Mg$_{3}$Zn$_{4}$Ge$_{4}$TeO$_{18}$ (P3) | HSE06 hybrid DFT | calculated bandgap: 4.53 eV
2H-C (thickness 10 µm, doping 5E15 cm⁻³) | Golden-rule ionisation rates on PBE orbitals with energies corrected to HSE06 | hole ionisation threshold energy: 7.91 eV
Ag3NbS4 (I-42m) | r2SCAN meta-GGA | magnetic moment: 0.00 Bohr magnetons per atom
LuZrTe (P4/nmm), (101) surface | r2SCAN+rVV10 | surface energy γ: 1.31 J m-2
SrCoN (P4$_{2}$/mmc) | r2SCAN+rVV10 | maximum local magnetic moment: 1.42 μ_B | magnetisation μ$_{0M}$: 0.00 T | modulus of the electron spin polarization P(E$_{F}$): 0.0 % | energetic preference for ferromagnetism over the lowest-lying alternative ordering: -305 meV per magnetic atom
NbReSe$_{4}$ (Pmn2$_{1}$) | optB86b-vdW | magnetic moment: 0.00 Bohr magnetons per atom
Al2GaInP4 on Si at +1.25% strain, cation first | GGA-PBEsol | magnitude of the barrier strain: 1.12 %
La4Th2C3 (P-3m1) | r2SCAN+rVV10 | formation energy per atom: -0.26 eV/atom
ScTe$_{3}$ (P2$_{1}$/m) | rev-vdW-DF2 | D$_{calc}$: 6.07 g cm⁻³ | energy above the convex hull of competing phases: 73 meV/atom | electronic DOS g(E$_{F}$): 0.37 per eV per atom
crystal of BAs grown at anion share 1 and a temperature of 900 °C, with beryllium doping of 10^18.55 per cm³ | VASP (PBEsol with hybrid band edges) (remark: in holes, at the solubility limit) | log₁₀(doping limit/cm⁻³): 19.22
PaAu$_{2}$In (Fm$\bar{3}$m) | r2SCAN meta-GGA | magnetic moment: 0.00 Bohr magnetons per atom
PdGaCl$_{5}$ (Pnna) | r2SCAN meta-GGA | magnetic moment: 0.00 Bohr magnetons per atom
Pt/Pd/Ir(111), 150 °C | RPBE adsorption energies and vibrations in a desorption rate by detailed balance | desorption temperature: 352 K
hexagonal LaBr$_{3}$ (P6$_{3}$/m), nonmagnetic calculation | r2SCAN meta-GGA | D$_{calc}$: 4.95 g cm⁻³ | cohesive energy of the solid: 4.28 eV/atom; vs experimental value: LaBr3 (P63/m): cohesive energy 4.32 eV per atom (heats of formation); LaBr3 (hexagonal, P63/m): density 5.1 g/cm³ (298 K)
Cs$_{2}$PdCl$_{4}$ (I4/mmm) | r2SCAN+rVV10 | D$_{calc}$: 3.39 g cm⁻³ | energy above the convex hull of competing phases: 11 meV/atom | cohesive energy of the solid: 3.29 eV/atom; vs experimental value: Cs2PdCl4 (tetragonal, P4/mmm): density 3.39 g/cm³
HfZrSe (P4/nmm) | r2SCAN+rVV10 (remark: the magnetic order is undecided) | magnetic moment: 0.00 Bohr magnetons per atom
Ba$_{2}$Sc$_{2}$O$_{5}$ (Ima2), compare: mixture | DFT-LDA | V$_{0}$ (LDA): 15.46 Å3/atom | E$_{form}$ calculated within the LDA: -3.485 eV/atom
Ca$_{3}$Pd$_{13}$Sb$_{2}$ (Cmmm) | r2SCAN meta-GGA | cell volume per atom: 18.6 Å3/atom
thallium tin triiodide (Pnma, orthorhombic) | r2SCAN+rVV10 | cell volume per atom: 39.0 Å3/atom
crystal of WSe$_{2}$ grown at anion share 0.6 and a temperature of 900 °C, with niobium doping of 10^19.9 per cm³ | VASP (PBEsol with hybrid band edges) (remark: an upper limit) | log10 of the compensating charge density in cm⁻³: 12
crystal of CuBr grown at anion share 0.69 and a temperature of 350 °C, with lithium doping of 10^16 per cm³ | VASP (PBEsol with hybrid band edges) | log10 of the hole concentration in cm⁻³: 16.04 | thermal ionisation energy of the acceptor: 0.238 eV | log10 of the compensating charge density in cm⁻³: 20.02 | solute supersaturation Δμ: -0.751 eV
crystal of SnS grown at anion share 1 and a temperature of 250 °C, with potassium doping of 10^19.25 per cm³ | Our DFT code (r2SCAN) (remark: in holes, at the solubility limit) | log₁₀(doping limit/cm⁻³): 19.22
KRh$_{2}$ZnAs (I4/mmm) | r2SCAN+rVV10 | formation energy per atom: -0.48 eV/atom
LaTh$_{2}$GaAs$_{2}$ (Imm2) | r2SCAN meta-GGA | magnetic moment: 0.00 Bohr magnetons per atom